Computed values

PBEsol on HSE06 geometries gives C on O's site next to Y on Hf's site in monoclinic HfO2 (P21/c) (charge +2, spin 1/2, on the O site with 3 Hf at a mean 2.08 Å, about C1 symmetry, nucleus: Hf with 6 O at 2.03 to 2.28 Å and 1 C at 2.52 Å, 2.52 Å from the atom with the most spin) (remark: the isotropic part lacks core polarization) an A_iso(¹⁷⁷Hf) of 62.3 MHz and a ¹⁷⁷Hf anisotropic hyperfine parameter b (A∥ = a + 2b) of 6.57 MHz.